Compound	Case	Method	Remark	Result
bare Ru(0001)	reaction Hf(NO3)4 → HfN4O12* (with its ring open) at a full inhibitor layer of butanethiol (bound by BuSH → C4H9S* + ½ H2; 5.7 per nm²), 1.57 nm² cell, gas at 10 Pa	transition-state theory on rev-vdW-DF2//r2SCAN+rVV10	not checked against measurements; an unconfirmed saddle; the inhibitors move aside, over an unknown barrier; with estimated vibrations	log10 of the reaction probability per collision (250 °C) -28.0
a-SiO2 (4.1 OH/nm²)	reaction Ru(PhEt)(Et-chd) → Ru(PhEt)* + Et-chd (Ru(PhEt)(Et-chd) = (1-ethyl-1,4-cyclohexadiene)(ethylbenzene)ruthenium) at a full inhibitor layer of (dimethylamino)trimethylsilane (bound by SiMe3(NMe2) + H* → SiC3H9* + C2H7N; 2.8 per nm²), 1.45 nm² supercell, gas pressure 10 Pa	transition-state theory on optB88-vdW//r2SCAN+rVV10	not checked against measurements; a higher saddle may lie on the way; from a constrained structure, not a true saddle; one patch of a glass that a learned potential made; the constraint may raise the top; the slab has a lower form; the top is only rough; with estimated vibrations	log10 of the reaction probability per collision (250 °C) -36.5
gas-phase reaction Si(CH3)3(OCH3) + SiF(OSiH3)3 → SiF(CH3)3 + Si(OCH3)(OSiH3)3	second reactant: a molecular model of a fluoride; surface modeled: silica	transition-state theory with Eckart tunneling on ωB97M-V//ωB97X-D3(BJ)	not checked against measurements	log10 of the reaction probability per collision (100 °C, high-pressure limit) -20.0; log10 of the reaction probability per collision (200 °C, high-pressure limit) -17.4; log10 of the reaction probability per collision (300 °C, high-pressure limit) -15.7; log10 of the reaction probability per collision (400 °C, high-pressure limit) -14.5
formation of CoH(SiHCl2)(CO)2(NO) from Co(CO)2(NO) and SiH2Cl2 by gas-phase oxidative addition	-	transition-state theory with Eckart tunneling on ωB97M-V//ωB97X-D3(BJ)	this method missed its lab check on rates; in ωB97M-V at 300 °C it's limited by the product's own Gibbs energy, so only an upper bound; spin-contaminated; part of the path wasn't followed, so the barrier may be higher; overstated, as the saddle lies below the reactants; may be far slower at low pressure; the bond is only partly broken in the product	log10 of the reaction probability per collision (100 °C, high-pressure limit) -0.3; log10 of the reaction probability per collision (200 °C, high-pressure limit) -1.4; log10 of the reaction probability per collision (300 °C, high-pressure limit) -2.3; log10 of the reaction probability per collision (400 °C, high-pressure limit) -2.8
the gas-phase oxidative addition RhCl(CO)2 + NH3 → RhH(NH2)Cl(CO)2	-	transition-state theory with Eckart tunneling on ωB97M-V//ωB97X-D3(BJ)	this method missed its lab check on rates; may be far slower at low pressure; the pair may be trapped as a complex	log10 of the reaction probability per collision (100 °C, high-pressure limit) -12.9; log10 of the reaction probability per collision (200 °C, high-pressure limit) -11.2; log10 of the reaction probability per collision (300 °C, high-pressure limit) -10.0; log10 of the reaction probability per collision (400 °C, high-pressure limit) -9.1
TiN (100), bare	reaction RuO4 → RuO3* + O* at a full inhibitor layer of thiophene (bound by thiophene → C4H3S* + ½ H2; 3.9 per nm²), less one molecule per cell,, 1.78 nm² supercell, gas pressure 10 Pa	transition-state theory on optB88-vdW//r2SCAN+rVV10	not checked against measurements; an unconfirmed saddle; its electronic state is in doubt; other bonds change too; with estimated vibrations	log10 of the reaction probability per collision (250 °C) 0.0
Cu2O(100) surface bearing 5.6 bridging OH groups per nm², representing the native oxide of copper	reaction [C4H9O3P]H* + MoCl5 → [C4H9O3P]MoCl4* + HCl at a full inhibitor layer of butylphosphonic acid (bound by BuPO3H2 + OH* → PC4H10O3* + H2O; 5.6 per nm²), 1.43 nm² supercell, gas pressure 10 Pa	transition-state theory on HSE06-D3(BJ)//r2SCAN+rVV10	not checked against measurements; from a constrained structure, not a true saddle; with estimated vibrations	log10 of the reaction probability per collision (400 °C) -35.8
amorphous MoO3 with 4.1 OH per nm² (a model of molybdenum's native oxide)	reaction Ru(tmm)(CO)3 → Ru(tmm)(CO)2* + CO (Ru(tmm)(CO)3 = tricarbonyl(trimethylenemethane)ruthenium) at a full inhibitor layer of acetic acid (bound by AcOH + OH* → C2H3O2* + H2O; 4.1 per nm²), 1.46 nm² cell, gas at 10 Pa	transition-state theory on rev-vdW-DF2//r2SCAN+rVV10	not checked against measurements; from a constrained structure, not a true saddle; one patch of a glass that a learned potential made; the reference layer relaxed to a lower form; with estimated vibrations	log10 of the reaction probability per collision (250 °C) -16.8